DFT results

Q: What does PET-OMAD-S (machine-learned potential) give for Nb3CN2 (No. 189) (remark: without LO-TO splitting)?
A: The ω_max(Γ) is 606 cm^-1.

Q: What does DFT-r2SCAN give for BaScAgTe3 (Cmcm) (remark: doubtful)?
A: The static relative permittivity is 22.

Task: estimate the PET-OMAD-S (machine-learned potential) result for Mg3Sn3S2Se4 (P-3m1).
Answer: Hill shear modulus 31.65 GPa, aggregate Young's modulus Y (VRH) 80.68 GPa, stiffness matrix element C11 87.82 GPa, stiffness matrix element C12 35.58 GPa, stiffness matrix element C13 46.99 GPa and stiffness matrix element C33 109.4 GPa

Task: estimate the vdW-DF3-opt2 result for Ba4N2HBr (No. 166).
Answer: calculated band gap 1.0 eV

Q: What does PET-OMat-S (machine-learned potential) give for BaGaGe (No. 187)?
A: The V/N is 29 Å³ per atom.

Task: estimate the HISS+SOC result for CaLi2In (No. 225) (constrained to the CaAu2In lattice).
Answer: N(E) within ~0.2 eV of EF 0.494 states/eV per atom and average electron speed at the Fermi level 5.227 10⁵ m/s

Q: What does DFT-r2SCAN give for Zn3PdAg (C2/c)?
A: The calculated band gap is 0.0 eV.

Q: What does DFT (LDA) give for TaAs (No. 109) (+3% shear, axes [001] and [110])?
A: The calculated band gap is 0.0 eV.

Task: estimate the r2SCAN+SOC result for Al3P2As (No. 8) (remark: doubtful: it includes the strain energy of another functional's geometry).
Answer: ΔEf -0.7 eV atom⁻¹

Task: estimate the TM result for W2C (No. 140).
Answer: N(E) within ~0.2 eV of EF 0.554 states/eV per atom

Task: estimate the DFT-HSE06 result for La2NiZnB (No. 123).
Answer: V/N 23 Å³ per atom

Q: What does GW (G₀W₀@PBE) give for RbSnP (No. 160)?
A: The calculated band gap is 1.1 eV.

Task: estimate the PBEsol+D3 result for Na2SrGeI6 (No. 146) (constrained to the Na2SrSnI6 lattice).
Answer: calculated lowest direct bandgap 3.004 eV

Q: What does DFT-PBEsol give for Ta3Cr (No. 123)?
A: The V/N is 16 Å³ per atom.

Q: What does DFT-r2SCAN give for Y2Ir2Li (No. 71)?
A: The V/N is 20 Å³ per atom.

Q: What does HSEsol+SOC give for BaLa2SnO6 (No. 146) (constrained to the SrLa2SnO6 lattice)?
A: The min. optical phonon freq. at Γ (imag. as negative) is 104.4 cm^-1.

Task: estimate the vdW-DF2 result for ZnCu (No. 187).
Answer: N(E) within ~0.2 eV of EF 0.326 states/eV per atom, average electron speed at the Fermi level 11.32 10⁵ m/s, unscreened plasma energy averaged over polarisation directions 9.141 eV, intraband plasma frequency ωp (E ∥ ab) 9.119 eV, ħω_p,c 9.184 eV and ρ × λ (directional average) 7.214 10⁻¹⁶ Ω m²

Q: What does SCAN+rVV10 give for RbGaGeBr2Cl4 (C2)?
A: The conduction-band effective mass is 0.95 m0.

Task: estimate the DFT-PBEsol result for Mg3HgS4 (Cmmm) (+5.4% shear strain between [100] and [010]).
Answer: energy relative to the unstrained structure 6.984 meV per atom and tangential stress 2.262 GPa

Q: What does DFT-HSE06 give for Al5B2P2As5 (No. 160)?
A: The calculated band gap is 1.0 eV.

Task: estimate the optB88-vdW result for Ga3AlP2As2 (No. 156) ([1-100] axis strained uniaxially by +1.6%).
Answer: energy relative to the unstrained structure 1.997 meV per atom and axial stress under uniaxial loading (tensile positive) 1.876 GPa

Q: What does LAK give for Nb6MoPt (No. 200)?
A: The ΔEf is -0.3 eV atom⁻¹.

Q: What does DFT-PBEsol give for CsAsF6 (R-3m)?
A: The Debye temperature from elastic wave velocities is 141.9 K.

Task: estimate the DFT-r2SCAN result for OsGa3 (No. 136) (under biaxial strain of +1.2% in the (001) plane).
Answer: relative change in the (001) interplanar spacing -1.268 %

Task: estimate the PBEsol+D3(BJ) result for GaAl3AsSb3 (No. 156) ([0001] axis strained uniaxially by -1.2%).
Answer: min. optical phonon freq. at Γ (imag. as negative) 34.96 cm^-1

Q: What does r2SCAN+rVV10 give for Nb3RuMo4 (No. 123)?
A: The N(E) within ~0.2 eV of EF is 0.901 states/eV per atom.

Q: What does MACE-MPA-0+D3(BJ) (machine-learned potential) give for BeCd2O3 (Imm2) (-1.6% biaxial strain in the (001) plane)?
A: The min. optical phonon freq. at Γ (imag. as negative) is 62.21 cm^-1.

Q: What does PBE0 give for K2TeCl4 (No. 139)?
A: The calculated lowest direct bandgap is 3.964 eV.

Q: What does DFT-r2SCAN give for Li2NaTaS4 (No. 111)?
A: The min. optical phonon freq. at Γ (imag. as negative) is 63.92 cm^-1, the mean electronic dielectric constant ε∞ is 2.629, the static refractive index n(0) averaged over directions is 1.621 and the ne − no is -0.088.

Task: estimate the DFT-PBEsol result for TlK4CuO2S (No. 123).
Answer: ΔEf -0.9 eV atom⁻¹

Task: estimate the PET-OMAD-S (machine-learned potential) result for Pb5S4Se (R-3m).
Answer: min. optical phonon freq. at Γ (imag. as negative) 30.87 cm^-1

Task: estimate the EAM (force field) result for MoNi5 (Cmmm).
Answer: incompressibility 162 GPa